Calculated properties

At the SevenNet-l3i5 (machine-learned potential) level, Fe4Se3Te (Pmm2) shows a lowest q = 0 optical phonon frequency ν<sub>opt</sub> (minus sign if imaginary) of -56.98 1/cm.
At the PBE level, orthorhombic TiPd martensite (+4.5% axial strain along [010] at fixed cross-section) shows a lowest q = 0 optical phonon frequency ν<sub>opt</sub> (minus sign if imaginary) of 73.54 1/cm.
At the PBEsol level, CsCu<sub>2</sub>Br<sub>3</sub> (Cmcm, orthorhombic) (at 3 gigapascals) shows a lowest q = 0 optical phonon frequency ν<sub>opt</sub> (minus sign if imaginary) of 14.76 1/cm, a mean clamped-ion dielectric constant of 4.610 and a direction-averaged n(0) of 2.147.
According to WC, rock salt ScS (Fm-3m, cubic) ((001) biaxial strain, ε = +2%) has a lowest q = 0 optical phonon frequency ν<sub>opt</sub> (minus sign if imaginary) of 280.9 1/cm.
According to PBEsol, ordered In<sub>0.5</sub>Al<sub>0.5</sub>Sb (P3m1, trigonal) (under uniaxial strain of +1% in the [11-20] direction) has a lowest q = 0 optical phonon frequency ν<sub>opt</sub> (minus sign if imaginary) of 35.13 1/cm.
At the PBE level, t-HfO<sub>2</sub> ((001) biaxial strain, ε = +0.75%) shows a lowest q = 0 optical phonon frequency ν<sub>opt</sub> (minus sign if imaginary) of -56.70 1/cm.
According to PBE, a 2D sheet of MoS<sub>2</sub> (biaxial strain ε<sub>∥</sub> = +1.2%) has a lowest q = 0 optical phonon frequency ν<sub>opt</sub> (minus sign if imaginary) of 272.6 1/cm.
At the PBEsol level, SnSrTi<sub>2</sub>O<sub>6</sub> (Amm2, orthorhombic) shows a lowest q = 0 optical phonon frequency ν<sub>opt</sub> (minus sign if imaginary) of -53.58 1/cm, a mean clamped-ion dielectric constant of 6.653 and a direction-averaged n(0) of 2.579.
According to MACE-MPA-0+D3(BJ) (machine-learned potential), HfSSe (P3m1) (-1.2% biaxial strain in the (0001) plane) has a lowest q = 0 optical phonon frequency ν<sub>opt</sub> (minus sign if imaginary) of 130.8 1/cm.
At the MACE-MPA-0 (machine-learned potential) level, ZrNb<sub>5</sub> (P2/m, monoclinic) shows a lowest q = 0 optical phonon frequency ν<sub>opt</sub> (minus sign if imaginary) of 69.43 1/cm.
According to PET-OMAD-S (machine-learned potential), NbWAl<sub>6</sub> (P4/mmm, tetragonal) has a lowest q = 0 optical phonon frequency ν<sub>opt</sub> (minus sign if imaginary) of 115.2 1/cm.
At the PET-MAD-S 1.6 (machine-learned potential) level, Sn<sub>2</sub>ZnH<sub>6</sub> (I4/mmm, tetragonal) shows a lowest q = 0 optical phonon frequency ν<sub>opt</sub> (minus sign if imaginary) of -508.4 1/cm.
According to r2SCAN, In2GaP3 (Imm2) has a lowest q = 0 optical phonon frequency ν<sub>opt</sub> (minus sign if imaginary) of 70.48 1/cm.
At the PBE level, WSiC<sub>2</sub> (P6<sub>3</sub>mc, hexagonal) (in the TiSiC<sub>2</sub> lattice) shows a lowest q = 0 optical phonon frequency ν<sub>opt</sub> (minus sign if imaginary) of 57.81 1/cm.
At the MACE-MPA-0 (machine-learned potential) level, Au<sub>2</sub>Mg (I4/mmm, tetragonal) shows a lowest q = 0 optical phonon frequency ν<sub>opt</sub> (minus sign if imaginary) of 76.42 1/cm.
At the PET-OMAD-S (machine-learned potential) level, Sn<sub>2</sub>CGe (Pmm2, orthorhombic) shows a lowest q = 0 optical phonon frequency ν<sub>opt</sub> (minus sign if imaginary) of 56.33 1/cm.
At the LDA level, CdSnSe2 (P3m1) (on the lattice of CdZnSe2) shows a lowest q = 0 optical phonon frequency ν<sub>opt</sub> (minus sign if imaginary) of -56.33 1/cm.
At the MACE-MPA-0 (machine-learned potential) level, Mn4HgO8 (C2/m) (remark: doubtful) shows a lowest q = 0 optical phonon frequency ν<sub>opt</sub> (minus sign if imaginary) of 25.70 1/cm.
At the Tersoff (force field) level, wurtzite ZnO (P6<sub>3</sub>mc, hexagonal) (+2.4% axial strain along [0001] at fixed cross-section) shows a lowest q = 0 optical phonon frequency ν<sub>opt</sub> (minus sign if imaginary) of 60.69 1/cm.
According to PET-MAD-S 1.6 (machine-learned potential), CdRuP<sub>2</sub> (R3m, rhombohedral) has a lowest q = 0 optical phonon frequency ν<sub>opt</sub> (minus sign if imaginary) of 64.43 1/cm.
At the MACE-MPA-0 (machine-learned potential) level, WPb<sub>2</sub> (P6<sub>2</sub>22, hexagonal) (in the WSn<sub>2</sub> lattice) shows a lowest q = 0 optical phonon frequency ν<sub>opt</sub> (minus sign if imaginary) of 31.01 1/cm.
According to vdW-DF-C09, MgAg<sub>2</sub>Al (Fm-3m, cubic) has a lowest q = 0 optical phonon frequency ν<sub>opt</sub> (minus sign if imaginary) of 103.9 1/cm.
At the PET-OMAD-S (machine-learned potential) level, Mg<sub>2</sub>AgLi (Fm-3m, cubic) (at 8 gigapascals) shows a lowest q = 0 optical phonon frequency ν<sub>opt</sub> (minus sign if imaginary) of 190.5 1/cm.
According to PET-MAD-S 1.6+D3(BJ) (machine-learned potential), AlPS4 (P-42c) (+2% biaxial strain in the (001) plane) has a lowest q = 0 optical phonon frequency ν<sub>opt</sub> (minus sign if imaginary) of 67.11 1/cm.